First-principles data

Crystal & Symmetry & System & Method & Remark & Lattice thermal conductivity (LTC) with 1 × 10^17 defects/cm^3 at T = 300 K [W/(m K)] & Lattice thermal conductivity at 300 K for a defect concentration of 1 × 10¹⁸ cm⁻³ [W/(m K)] & κ$_L$ at 300 K with 1 × 10¹⁹ defects/cm³ [W/(m K)] & k$_{ph}$ (300 K, defect conc. 1e20 cm⁻³) [W/(m K)] & Phonon thermal conductivity at 300 K and a defect density of 1 × 10²¹ cm⁻³ [W/(m K)] \\
\hline
3C-SiC & F-43m & P on C's site, charge +1, no free-carrier scattering & r2SCAN + T-matrix and Boltzmann transport & this method missed its lab check on dopants that give free carriers; the defect's scattering is probably a little low; may not be converged in the phonon mesh & 504 & 498 & 455 & 328 & 182 \\